Computed values

1. Al-doped Σ7 (321)[1̄11] symmetric tilt grain boundary in fcc Cu, Γ = 1/0.96 atoms/nm²: RPBE (remark: the same calculation in r2SCAN missed its lab check) segregation energy from a substitutional site in bulk Cu (negative if bound) (most stable site) -0.07 eV